Computed values

reaction Ti(CH3)2(Cp)* → Ti(CH3)(Cp)* + CH3* on Al-terminated Al3Ti(110) by rev-vdW-DF2 -> stretched Ti-C bond length in the TS geometry (bond breaking) 3.11 angstrom, imaginary frequency of the transition state (magnitude, rigid slab) 105 cm-1, transition-state net Bader charge of the adsorbate -0.82 e, zero-point energy correction to the forward activation energy -0.01 eV
reaction Ti(cyclo[CCHCHCHCH])(N(CH3)2)3* → Ti(N(CH3)2)3* + cyclo[CCHCHCHCH]* on Al-terminated γ-TiAl(110) by rev-vdW-DF2 (remark: a lower path, on which other bonds change too, may exist; the barrier may be too low, as DFT didn't follow the whole path) -> stretched Ti-C bond length in the TS geometry (bond breaking) 3.33 angstrom, imaginary frequency of the transition state (magnitude, rigid slab) 43 cm-1, transition-state net Bader charge of the adsorbate -1.95 e, zero-point energy correction to the forward activation energy -0.02 eV
reaction Ti(CH3)2Cp2* → Ti(CH3)Cp2* + CH3* on Si-terminated C54-TiSi2(111) precovered with 8.8 Si per nm², surface cell area 1.82 nm² by rev-vdW-DF2 (remark: the search may have missed a lower arrangement of the layer) -> stretched Ti-C bond length in the TS geometry (bond breaking) 2.27 angstrom, imaginary frequency of the transition state (magnitude, rigid slab) 56 cm-1, transition-state net Bader charge of the adsorbate 0.13 e, zero-point energy correction to the forward activation energy 0.00 eV